Calculations on Br2 on clean Co(0001) (coverage 1.19 per nm², reacted: split into 2 × Br (on Co), 1 Br-Br bond opened) with rev-vdW-DF2 (remark: the same calculation in r2SCAN+rVV10 missed its lab check) yield a reaction energy for chemisorption from the gas, with reaction at the surface (negative = exothermic) of -4.43 eV.